{"compound": "GePoO4", "space_group": "#141", "method": "r2SCAN shifted to the HSE06 gap", "refractive index at long wavelengths": 2.19, "electronic permittivity": 4.79, "refractive index at 589 nm": 2.26, "birefringence at long wavelengths": 0.066, "birefringence at 589 nm": 0.061, "Abbe number": 23}
{"compound": "intermetallic SrMg5Ni2", "space_group": "#71", "method": "r2SCAN", "quadrupole coupling size (Ni) [MHz]": 1.72, "highest NQR line (Ni) [MHz]": 0.873}